Calculated properties

With PET-MAD, on structures that it relaxed and DFT didn't, we obtain for the (010) surface of Mn2Co3Al (Cmmm) (remark: on the MnCo side of (010), next to Co and Mn) an activation energy for N₂* dissociation (ML potential energies and geometries) of 0.55 eV and a N₂ dissociation final-state energy EFS (adjacent fragments, ML potential energies and geometries) of -2.41 eV.

With PET-MAD, on structures that it relaxed and DFT didn't, we obtain for the (110) surface of FeCo4Ga3 (P4/mmm) (remark: on (110), next to Co and Fe) an activation energy for N₂* dissociation (ML potential energies and geometries) of 0.55 eV and a N₂ dissociation TS energy from a machine-learning potential on structures it optimized of -0.37 eV.